Simulation summary

| compound | case | theory | cell volume divided by the number of cation sites [Å³] | mean biaxial stress (tension positive) [GPa] |
|---|---|---|---|---|
| Ba-doped orthorhombic Pbcn HfO2 with 3.12% of cation sites doped and charge-compensating O vacancies on 1.56% of O sites | coherent with the (001) plane of the polar phase at -1% biaxial strain, in its own most stable orientation, one SQS supercell (Hf31BaO63) | r2SCAN+rVV10 | 36.55 | 0.7 |